Calculated properties

Ti3Nb2Sb (P-3)
functional: DFT (r2SCAN)
mean atomic volume: 18.0 Å³/atom

Al₂Ge (Cmcm), no spin
functional: DFT (r2SCAN)
mean atomic volume: 18.5 Å³/atom